{"compound": "Ag₃SbS₄", "space_group": "No. 31", "system": "zinc in an interstitial position", "method": "r²SCAN, against HSE06's band edges", "E_C − E_D [eV]": 0.49, "deepest defect level measured from the nearest band edge [eV]": 0.55}
{"compound": "In3PTe3", "space_group": "Cm", "method": "r2SCAN", "formation energy per atom [eV per atom]": -0.4}
{"compound": "Ba₃Fe₃SbSi₂O₁₄", "space_group": "No. 150", "method": "HSE06", "formation energy per atom [eV per atom]": -2.5}
{"compound": "InAlP2", "space_group": "P-4m2", "method": "DD-r²SCANH with spin-orbit coupling", "smallest vertical gap relative to the band gap E_g, both from DD-r2SCANH [eV]": 0.25}
{"compound": "Mn₂Ti₃O₈", "space_group": "No. 212", "method": "r2SCAN", "K_0 [GPa]": 131}
{"compound": "AlB2-type ZrB2", "space_group": "P6/mmm", "system": "(10-12) surface", "method": "LDA", "electron work function [eV]": 4.1, "experiment": "ZrB2 (P6/mmm): work function 3.67 eV (extrapolated to 0 K; increases linearly with temperature, thermionic emission)"}
{"compound": "BiSb₇Te₁₂", "space_group": "No. 12", "method": "r²SCAN+rVV10", "magnetization M [μ_B/atom]": 0.0}
{"compound": "Cu16MgCd7Sn8S32", "space_group": "I-42m", "method": "r²SCANh", "volume per atom [Å3/atom]": 21}